DFT (r2SCAN) run on gallium nitride, H(i)–Al(Ga) center, defect charge of +1 finished: Bader charge of N (mean over 2 atoms 3.7 Å from the defect's centre) = -1.60 e, Bader charge of Ga (mean over 4 atoms 4.0 Å from the defect's centre) = 1.62 e, Bader charge of Ga (one atom 4.7 Å from the defect's centre) = 1.61 e, Bader charge of N (one atom 5.2 Å from the defect's centre) = -1.65 e, Bader charge of Ga (one atom 5.3 Å from the defect's centre) = 1.61 e
RPBE ΔSCF on r2SCAN+rVV10 geometries run on clean Ru(0001), O atom (bonded to C, and to Ru of the surface) of intact adsorbed EtCOOH, adsorption density 0.99 nm⁻² (remark: its lab check passed, but had no case like this) finished: core-level O 1s binding energy (from the Fermi level, calibrated to one measured line) = 532.17 eV
ωB97M-V//ωB97X-D3(BJ) run on the gas-phase addition MoOF4 + SiH4 → MoH(SiH3O)F4 (remark: not checked against measurements) finished: activation enthalpy at 298 K (from separated reactants, singlet path) = 138.4 kJ/mol
hybrid DFT (HSE06) run on germanium, Te(Ge) defect (remark: a further charge may be stable; this method missed its lab check) finished: highest stable charge = 2 e, lowest stable charge = 0.00 e
scalar-relativistic Hartree-Fock run on pair of neutral Rh and Hg atoms in vacuum, lowest state identified, atoms colliding head-on, vs. initial relative kinetic energy (remark: not checked against measurements) finished: distance of closest approach (at 1000 eV) = 0.747 Å, distance of closest approach (at 3000 eV) = 0.548 Å
r2SCAN on r2SCAN+rVV10 geometries run on free-standing Hf0.5Zr0.5O2 slab (parent phase: monoclinic P21/c, orientation: (011), cation layers: 5), alternating Hf and Zr planes, bare surfaces (remark: not checked against measurements) finished: surface energy (mean of both faces) = 1.80 J/m2, energy relative to the bulk monoclinic (P21/c) phase = 846.0 meV per cation, magnitude of the difference between its faces' vacuum levels = 0.40 eV
ωB97M-V//r2SCAN+rVV10 run on β-Si3N4(0001) with 6.0 NH2 and 6.0 NH per nm², reaction N-GaMe2* + NH3 → N-GaMe(NH2)* + CH4 (co-reactant's ligand exchange; following N-H* + GaMe3 → N-GaMe2* + CH4; the grafted Ga is bonded to one N and one NH2 of the surface), 1.50 nm² cell (remark: not checked against measurements) finished: adsorption energy before reaction (negative if bound) = -0.43 eV, reaction energy (from the separated reactants to the separated products) = -0.56 eV, reaction energy (from the separated reactants to the separated products, at the best site found) = -0.82 eV, reaction energy (from the separated reactants to the adsorbed products, before desorption) = -0.72 eV, desorption energy of the gaseous product = 0.17 eV
hybrid DFT (HSE06) run on β-gallium oxide, v(Ga) defect, charge +2, spin 3/2, on the Ga site with 4 O at a mean 1.84 Å, about C1 symmetry, nucleus: Ga with 6 O at 1.85 to 2.22 Å, part of the defect, 3.5 Å from the atom with the most spin (remark: a lower, rearranged state exists; the state is in doubt; the ground state is unsure) finished: quadrupole coupling eQVzz/h of ⁶⁹Ga = 33.9 MHz, field-gradient asymmetry η = 0.70, net spin on the atom (in its Voronoi cell) = -0.013 electrons, net s spin on the atom (in its PAW sphere) = -0.007 electrons, net p spin on the atom (in its PAW sphere) = -0.011 electrons, net d spin on the atom (in its PAW sphere) = 0.001 electrons
r2SCAN+rVV10 run on a-SiO2 (4.1 OH/nm²), (benzene)(1,3-cyclohexadiene)ruthenium adsorbed, 1.45 nm² of surface per supercell (remark: one patch of a glass that a learned potential made; the slab has a lower form) finished: shortest distance from the molecule's C to the surface's H = 2.11 Å, net Bader charge of the adsorbed molecule = 0.08 e
HSE06 on r2SCAN geometries run on low-density non-crystalline InGaZnO4 (mass density 5.53 g/cm³), Zn atom (neighbours O at 1.89, 1.94, 2.07, 2.19 and 2.37 Å; nearest metal Ga at 2.92 Å; 3.93 Å from the defect) at interstitial H (charge 0; as H on metal; nearest metals Zn at 1.7 Å, Zn at 1.8 Å, Ga at 3.1 Å, Zn at 3.4 Å and Ga at 3.6 Å) (remark: a learned potential made the glass; the structure isn't a minimum in HSE06; this form is never the stable one in HSE06) finished: net s spin on the atom (in its PAW sphere) = -0.003 electrons, net p spin on the atom (in its PAW sphere) = -0.001 electrons, net d spin on the atom (in its PAW sphere) = 0.009 electrons
ωB97M-V//ωB97X-D3(BJ) run on Cl⁺ fragment ion production via e⁻ + TaCl4(OCH2CF3) → TaCl3(OCH2CF3) + Cl⁺ + 2e⁻ in the gas phase (remark: not checked against measurements) finished: thermochemical threshold energy at 0 K = 16.76 eV
LAK on r2SCAN geometries run on amorphous mixed oxide of indium, gallium and zinc in the atomic proportions 2:3:1, O atom (neighbours Zn at 1.92 Å (which has 4 O), Ga at 2.12 Å (4 O), In at 2.15 Å (6 O), In at 2.25 Å (6 O); 2.8 Å from the defect) at an O vacancy (charge +1; the missing O was bonded to 1 In and 2 Ga; nearest metals Ga at 1.9 Å, In at 2.6 Å, Ga at 2.8 Å, In at 3.2 Å and Ga at 3.5 Å) (remark: not checked against measurements; a learned potential made the glass; it may ionize in a larger cell; this form is never the stable one in HSE06) finished: isotropic ¹⁷O hyperfine coupling = -87.0 MHz, principal ¹⁷O hyperfine value (smallest in size) = -81.0 MHz, principal ¹⁷O hyperfine value (middle in size) = -82.0 MHz, principal ¹⁷O hyperfine value (largest in size) = -97.0 MHz